{"compound": "Bi2GeTe4 (0001) on SrMg2N2 (0001)", "method": "r²SCAN+rVV10 with HSE06 band edges", "hole barrier from the film into the substrate [eV]": -0.230, "electron barrier from the substrate into the film [eV]": -2.83}
{"compound": "hafnium silicate (100) on Pb2OClF (001)", "method": "r²SCAN+rVV10 with HSE06 band edges", "hole barrier from the film into the substrate [eV]": -1.76, "electron barrier from the substrate into the film [eV]": 2.19}
{"compound": "Gd3BiO3 (100) on germanium (110), coincidence cell 3", "method": "r²SCAN+rVV10 with HSE06 band edges", "remark": "4f levels left out", "hole barrier from the film into the substrate [eV]": 0.895, "electron barrier from the substrate into the film [eV]": 0.845}
{"compound": "Pm-3m BaZrO3(100) on Fm-3m GeTe(100), fit 3", "method": "r²SCAN+rVV10 with HSE06 band edges", "hole barrier from the film into the substrate [eV]": -2.54, "electron barrier from the substrate into the film [eV]": 1.86}